Al/Nb(110) (single adatom) by r2SCAN+rVV10 -> distance to the nearest Nb atom (at its lowest site) 2.62 Å, height above the clean surface's outermost atom (at its lowest site) 1.90 Å, Bader charge (at its lowest site) 0.04 e, magnitude of its Hirshfeld spin moment (at its lowest site) 0.00 μB
NH2 on a clean Ge(111) slab with a (2×2) adatom–rest-atom structure, coverage 0.60 per nm², intact by RPBE-D3//r2SCAN+rVV10 (remark: the same calculation in r2SCAN+rVV10 missed its lab check; the gap nearly closes, so it's sensitive to the cell and method; at best metastable, as a reacted form is lower in r2SCAN+rVV10) -> adsorption energy (negative if bound) -2.39 eV
α-cristobalite SiO2(101) with 4.9 single silanols per nm², band of the bend of OH bonded to In (mixed with the torsion of OH bonded to Si; the higher in wavenumber of 2 such; one mode per cell) at the reacting site after the step In-O-H* + HfCl4 → In-O-HfCl3* + HCl (earlier: InMe3 binds at O-H and loses Me as CH4, then H2O replaces the grafted group's Me with OH, releasing CH4 (twice)), 1.6 nm² cell by rev-vdW-DF2 (remark: not checked against measurements; the product may have lower forms) -> infrared intensity (per cell, field normal to the surface) 24 km/mol
a-In–Ga–Zn–O with cation ratio In:Ga:Zn = 2:2:1, O atom (of a hydroxyl; neighbours In at 2.32 Å (which has 6 O), In at 2.34 Å (5 O), In at 2.35 Å (6 O); H at 0.989 Å; 0.99 Å from the defect) at interstitial H (charge +1; as a hydroxyl; nearest metals In at 2.7 Å, Zn at 2.9 Å, In at 3.0 Å, Zn at 3.0 Å and In at 3.0 Å), 1 eV broadening, energy scale calibrated to ZnO's measured peak by LAK with a full core hole on r2SCAN geometries (remark: such values missed their lab check; a learned potential made the glass; includes a lasting rearrangement of the glass) -> onset of the O K-edge absorption (where the cross-section reaches 0.25 Mb) 532.73 eV, centroid of the O K-edge absorption (over 528 to 548 eV) 539.36 eV, peak energy of the O K-edge absorption (1st of 3 peaks) 533.8 eV, peak energy of the O K-edge absorption (2nd of 3 peaks) 537.6 eV, peak energy of the O K-edge absorption (3rd of 3 peaks) 546.2 eV
CH2CH2OH adsorbate on Ru(0001) predosed with 2.9 tmm per square nanometre, 1.02 nm² cell, tmm: trimethylenemethane by rev-vdW-DF2 -> O-H bond length within the adsorbate 0.98 Å
RuSi (space group Pm-3m, cubic), in shear on (110) along [1-10], other stresses relaxed by r2SCAN (remark: past the first instability in r2SCAN) -> strain normal to the plane (at 14% shear strain) 2.9 %, strain normal to the plane (at 15.9% shear strain) 3.6 %, strain normal to the plane (at 17.5% shear strain) 4.2 %, strain normal to the plane (at 19.2% shear strain) 4.8 %, strain normal to the plane (at 21% shear strain) 5.4 %
excess helium atom in a-WSi2, mean over cells, without zero-point energy by r2SCAN (remark: not checked against measurements; for H in metallic glasses such barriers are mostly above the measured ones; a learned potential made the glass) -> activation energy of permeation (per atom, from He gas) 3.77 eV
wurtzite GaN (space group P63mc), Al on Ga's site next to Mn on Ga's site, charge -1, spin 5/2, about C1 symmetry, nucleus: Ga with 4 N at 1.91 to 1.96 Å, 3.19 Å from the atom with the most spin by r2SCAN on HSE06 geometries -> quadrupole coupling eQVzz/h of ⁶⁹Ga -9.79 MHz, net spin on the atom (in its Voronoi cell) 0.008 electrons
the aqueous oxidation of the Si-As bond of SiH2(OH)-AsH2 (a cluster model of arsenic-doped silicon) by H2SO5, 3 further explicit waters, etchant at 1 mol/L, its parts already together, multistep oxidation by LC-ωPBE-D3(BJ)/SMD//B3LYP-D4 (remark: this method missed its lab check; B3LYP-D4 and ωB97M-V disagree, so the saddle may be misplaced) -> Gibbs energy barrier at 25 °C (largest rise from the reactants or any minimum reached first) 99.9 kJ/mol, log10 of the Eyring rate per bond in s⁻¹ (25 °C, 1 mol/L of preassociated etchant) -4.7
gas-phase dissociative ionization e⁻ + TaCl4(SMe) → TaCl4⁺ + SMe + 2 e⁻ by CCSD(T)//ωB97X-D3(BJ) (remark: not checked against measurements) -> thermochemical threshold energy at 0 K 9.92 eV
gas-phase proton-transfer reaction VCl4 + N2H4 → V(NH2NH)Cl3 + HCl by ωB97X-D3(BJ) -> V-N distance (new bond in the first product) 1.86 Å, V-N Mayer bond order (new bond in the first product) 1.60, Hirshfeld charge on the V in the first product 0.33 e, H-Cl distance (new bond in the second product) 1.28 Å, H-Cl Mayer bond order (new bond in the second product) 0.99
reaction Ir(CO)2* → Ir(CO)* + CO* on Si-terminated IrSi(011) (axes b < a < c) precovered with 15.3 Si per nm², 1.57 nm² cell by optB88-vdW//rev-vdW-DF2 (remark: the same calculation in rev-vdW-DF2 missed its lab check on clean surfaces' barriers; the surface itself rearranges; the layer rearranges into a lower form than its reference; an adsorbed state may be short-lived; the barrier may be too high, as the path starts above the reactants' lowest state; the layer is metastable) -> activation barrier from the adsorbed reactant 1.03 eV, reverse activation barrier from the separately adsorbed products 0.89 eV
Ir (space group Fm-3m, cubic), solute Cu on the (111) surface, unreconstructed, with the B step (close-packed, with a triangular microfacet), on the vicinal (332) surface with terraces 12.5 Å wide, one Cu per 8.1 Å of step by r2SCAN+rVV10 on rescaled PBEsol geometries (remark: this method missed its lab check) -> binding energy to the step (from its best terrace site to its best step site, positive if it gathers at steps) 0.49 eV, change in the step energy per length (on moving the Cu from the terrace to the step) -60 meV/Å, log10 of the ratio of its best step site's occupancy to its best terrace site's (dilute Boltzmann estimate at 25 °C) 8.3, log10 of the ratio of its best step site's occupancy to its best terrace site's (dilute Boltzmann estimate at 200 °C) 5.2, log10 of the ratio of its best step site's occupancy to its best terrace site's (dilute Boltzmann estimate at 400 °C) 3.7
theta-Al2O3, substitutional hafnium impurity at the aluminum site paired with a substitutional silicon impurity at the aluminum site, charge -1, spin 1/2, on the Al site with 4 O at a mean 1.77 Å and the Al site with 6 O at a mean 1.93 Å, about Cs symmetry, nucleus: Si with 4 O at 1.68 to 2.11 Å, part of the defect, 2.63 Å from the atom with the most spin by HSE06 -> net spin on the atom (in its Voronoi cell) 0.010 electrons, net s spin on the atom (in its PAW sphere) 0.002 electrons, net p spin on the atom (in its PAW sphere) 0.001 electrons
added Zn atom in a-Na2Si2O5, charge +1, Fermi level at mid-gap, mean over cells' lowest sites by r2SCAN (remark: not checked against measurements; a learned potential made the glass) -> solution energy (against bulk Zn) 0.90 eV, solution energy (against a free Zn atom) -0.58 eV
Al(N(CH3)2)2(CH3) adsorbed on Al-terminated D023-ZrAl3(110) by detailed balance with unit sticking on RPBE//rev-vdW-DF2 (remark: the same calculation in rev-vdW-DF2 missed its lab check on binding energies) -> log10 of the desorption rate constant in s⁻¹ (200 °C) 7.4, log10 of the desorption rate constant in s⁻¹ (300 °C) 9.6, log10 of the desorption rate constant in s⁻¹ (400 °C) 11.2
O2_i molecule in a-In-Ga-Zn-O at an In:Ga:Zn atomic ratio of 2:1:1 by HISS (remark: a learned potential made the glass; not checked against measurements; only 4 of 8 sites gave a value; it may sooner change its charge at most sites; a lower hop is often missed; one hop doesn't show how mobile it is; the sites that gave a value needn't be typical) -> standard deviation over sites beside voids of the lowest single-hop barrier (charge 0, O2 moves to another place) 0.91 eV
F_O in the TiN(001)/m-HfO2(010)/TiN(001) stack with 7.5 excess O per nm², 4.5 Å from the electrode's outer plane at interface 1, in the monoclinic HfO2, at a site bonded to 3 Hf, 9.4×10¹³ per cm² by HSE06 (remark: one site in one model; includes a wider rearrangement of the stack; not checked against measurements) -> formation energy at the electrode's Fermi level (against F2 molecules and O2 molecules) -0.40 eV
amorphous Al3O3N network, reaction Al-O + NH3 → Al-NH2 + H-O of one molecule with one Al-O bond, at one 1.78 Å bond picked for a low transition state and for a low product, with the attacked Al bonded to 4 O and 1 N, and the leaving O to 3 Al at angles of 131° and 134° to the bond by rev-vdW-DF2 on r2SCAN+rVV10 geometries (remark: barely checked against measurements; a learned potential made the glass; other bonds change too; probably about 0.2 eV too low, to judge by coupled cluster on molecules; the search is unsure in glasses with a metal; the attacked bond doesn't fully break) -> transition-state energy (relative to the free gas and the empty glass) 1.45 eV
hydrogen interstitial (H_i) in amorphous In-Hf oxide with In:Hf = 5:1, mean over sites by HSE06 (remark: a learned potential made the glass; not checked against measurements; leaves out levels buried in the valence band, so may be too shallow; some of its traps are shallow in r2SCAN, and may ionise in a larger cell) -> filled Kohn-Sham defect level relative to the conduction band minimum (charge -1, as a hydroxyl beside two trapped electrons) -0.91 eV
metathesis reaction VOCl3 + AlH(CH3)2 → VH(O)Cl2 + Al(CH3)2Cl in the gas phase by ωB97M-V//ωB97X-D3(BJ) (remark: not checked against measurements) -> reaction enthalpy at 298 K -53.2 kJ/mol, Gibbs energy of reaction at 100 °C and 1 bar -58.8 kJ/mol, Gibbs energy of reaction at 200 °C and 1 bar -60.3 kJ/mol, Gibbs energy of reaction at 300 °C and 1 bar -61.7 kJ/mol, Gibbs energy of reaction at 400 °C and 1 bar -63.1 kJ/mol
Tc-doped 2H-MoTe2 (P63/mmc) with 4.17% of Mo sites substituted (5.4×10²⁰ cm⁻³), bulk layered crystal, periodic array of neutral dopants, at the undoped r2SCAN+rVV10 lattice, site symmetry mm2, no spin-orbit coupling by r2SCAN on r2SCAN+rVV10 geometries (remark: not checked against measurements; another form is close in energy, and other methods may prefer it; one dopant per cell can't show mixed charge states) -> number of free carriers per dopant in the host's bands 0.00
gas-phase proton-transfer reaction InF3 + H2O2 → In(OOH)F2 + HF by collision-limit rate theory on ωB97M-V//ωB97X-D3(BJ) (remark: this method missed its lab check on rates; no saddle was found, and the real rate may be far lower) -> log10 of an upper bound on the rate constant in cm³ molecule⁻¹ s⁻¹ (100 °C, high-pressure limit) -12.8, log10 of an upper bound on the rate constant in cm³ molecule⁻¹ s⁻¹ (200 °C, high-pressure limit) -12.0, log10 of an upper bound on the rate constant in cm³ molecule⁻¹ s⁻¹ (300 °C, high-pressure limit) -11.5, log10 of an upper bound on the rate constant in cm³ molecule⁻¹ s⁻¹ (400 °C, high-pressure limit) -11.2
dissociation of adsorbed Al(N(CH3)2)(ethylcyclopentadienyl) into adsorbed Al(N(CH3)2) and adsorbed ethylcyclopentadienyl on the Al/Ru-terminated (110) surface of RuAl by r2SCAN+rVV10//rev-vdW-DF2 (remark: this method puts whole depositions too far uphill; an adsorbate's ring lies on the surface, and has nearly left its metal; the slab's lower magnetic state isn't used) -> reaction energy (each species adsorbed separately) -0.34 eV
Li at an Ta site in a-Ir45Ta55, mean over sites by RPBE on r2SCAN geometries (remark: not checked against measurements; a learned potential made the glass; only 2 sites gave a value) -> substitution energy (against bulk Li and bulk Ta) 0.81 eV
non-crystalline InGaZnO4 formed by cooling at 3 kelvin per picosecond, 96 O atoms, defect-free, quenched sample 6 by r2SCAN with semicore states (remark: such values missed their lab check; a learned potential made the glass) -> mean size of the quadrupole coupling C_Q of ¹⁷O (over all) 3.64 MHz, mean size of the quadrupole coupling C_Q of ¹⁷O (over the 47 bonded to 3 metals) 4.75 MHz, mean size of the quadrupole coupling C_Q of ¹⁷O (over the 49 bonded to 4 metals) 2.57 MHz
[Cu(C5H10NO2S)(H2O)2]⁰(aq), tetrahedral, singlet, ligand bound by 1 amine N and 1 thioether S; ligand, in any protonation state: L-methioninate by ωB97M-V/SMD//B3LYP-D4 with 12 explicit outer waters -> total intrinsic atomic orbital charge on the outer waters -0.11 e
zinc-blende AlAs (space group F-43m, cubic), substitutional boron impurity at the arsenic site, neutral, 2 unpaired electrons by PBEsol (partly with r2SCAN force constants) + T-matrix (remark: not checked against measurements; leaves out scattering by the defect's spin or reorientation; rough, as its electronic state depends on the k-points; sensitive to a small gap between the defect's levels) -> lowest resonant phonon-scattering frequency (sharp or broad, from the scattering phase shifts) 4.0 THz
wurtzite AlN (space group P6_3mc, hexagonal), substitutional scandium impurity at the aluminum site paired with a vacant nitrogen site, charge -1, spin 1, about Cs symmetry, nucleus: Sc with 3 N at 2.11 to 2.16 Å, part of the defect and with the most spin by PBEsol on HSE06 geometries -> net spin on the atom (in its Voronoi cell) 0.630 electrons
rhombohedral NbLiO3 (space group R3c, rhombohedral), substitutional platinum impurity at the niobium site by G0W0@r2SCAN + r2SCAN relaxation energies (remark: spin-orbit coupling matters here, and is left out; less sure for a partly filled d or f shell; the host's gap is unsure; not converged with the cell's size; not checked against measurements) -> transition level above valence band (0/-1) 1.73 eV
initially clean W(110) after adsorption of 7.1 I atoms per nm², reaction I(g) → I(surface), 0.85 nm² cell by RPBE//r2SCAN+rVV10 (remark: r2SCAN+rVV10 missed its lab check) -> mean reaction energy (from zero up to this coverage) -2.45 eV
ZnO (wurtzite), Li content 8.33% and Sc content 8.33% of cation sites, stress-free, one quasi-random Zn40Li4Sc4O48 cell by HSE06 on r2SCAN+rVV10 geometries (remark: this method missed its lab check) -> theoretical band gap (counting any defect levels) 2.8 eV